{"compound": "Cl15 K6 Rb4 Tl5", "space_group": "C2/m, monoclinic", "method": "r2SCAN, of the electrons alone, at long wavelengths", "birefringence": 0.057, "refractive index": 1.800}
{"compound": "zinc blende AlAs", "space_group": "F4̄3m, cubic", "method": "r2SCAN, of the electrons alone, at long wavelengths", "birefringence": 0.000, "refractive index": 2.860, "observed": "refractive index 3.2 (300 K)"}
{"compound": "tetradymite-type Bi2Te2Se", "space_group": "R-3m", "method": "r2SCAN, of the electrons alone, at long wavelengths", "birefringence": 0.963, "refractive index": 4.463}
{"compound": "Ag2 Te4 Th1 Tl2", "space_group": "C2/m, monoclinic", "method": "r2SCAN, of the electrons alone, at long wavelengths", "birefringence": 0.169, "refractive index": 3.295}
{"compound": "Br3 Li1 Ra1", "space_group": "I4/mcm, tetragonal", "method": "r2SCAN, of the electrons alone, at long wavelengths", "birefringence": 0.034, "refractive index": 1.870}
{"compound": "I1 Sb1 Te1", "space_group": "R3m, rhombohedral", "method": "HSE06+D3, of the electrons alone, at long wavelengths", "birefringence": 0.762, "refractive index": 3.550}
{"compound": "Ni2 S3 Tl1", "space_group": "P3̄m1, trigonal", "method": "r2SCAN, of the electrons alone, at long wavelengths", "birefringence": 0.168, "refractive index": 4.980}
{"compound": "Cl6 La1 Pb1 Tl1", "space_group": "P6̄, hexagonal", "method": "r2SCAN, of the electrons alone", "birefringence": 0.006, "refractive index": 2.098}